* amorphous HfO2 with 6.7 OH per nm², tetrakis(dimethylamido)hafnium adsorbed on a full inhibitor layer of dichlorodimethylsilane (bound by SiMe2Cl2 + H* → SiC2H6Cl* + HCl; 3.3 per nm²), 1.19 nm² cell: rev-vdW-DF2//r2SCAN+rVV10 (remark: not checked against measurements; one patch of a glass that a learned potential made) non-dissociative adsorption energy (negative if bound) -0.57 eV
* model SiOCH: methylated a-SiO2, 2.8 Si-CH3 nm⁻², 1.4 OH nm⁻², reaction Ru(tmm)(CO)3 → Ru(tmm)(CO)2* + CO (Ru(tmm)(CO)3 = tricarbonyl(trimethylenemethane)ruthenium) at a full inhibitor layer of 1,3-diisopropylimidazol-2-ylidene (bound by IiPr + H* → C9H17N2*; 0.7 per nm²), 1.45 nm² periodic slab, gas held at 10 Pa: transition-state theory on rev-vdW-DF2//r2SCAN+rVV10 (remark: not checked against measurements; from a constrained structure, not a true saddle; one patch of a glass that a learned potential made; the slab may have a lower form; with estimated vibrations) log10(r_net / s⁻¹) per site at 150 °C, competing reactions neglected -26.8, log10(r_net / s⁻¹) per site at 250 °C, competing reactions neglected -21.8, log10(r_net / s⁻¹) per site at 350 °C, competing reactions neglected -18.3
* pristine (100) surface of TiN, diethylzinc adsorbed on a full inhibitor layer of butanethiol (bound by BuSH → C4H9S* + ½ H2; 5.6 per nm²), lateral cell area: 1.78 nm²: optB88-vdW//r2SCAN+rVV10 (remark: not checked against measurements; its electronic state is in doubt; the reference layer relaxed to a lower form) non-dissociative adsorption energy (negative if bound) -0.48 eV
* bare W(110), reaction Y(MeCp)3 → C18H20Y* + H* (by C-H scission; Y(MeCp)3 = tris(methylcyclopentadienyl)yttrium) at a full inhibitor layer of aniline (bound by aniline → C6H6N* + ½ H2; 2.7 per nm²), less one molecule per cell,, 1.48 nm² cell, gas at 10 Pa: transition-state theory on r2SCAN+rVV10 (remark: not checked against measurements; an unconfirmed saddle; assumes that the H is carried off; with estimated vibrations) log10(r_net / s⁻¹) per site at 150 °C, competing reactions neglected 4.1, log10(r_net / s⁻¹) per site at 250 °C, competing reactions neglected 4.1, log10(r_net / s⁻¹) per site at 350 °C, competing reactions neglected 4.1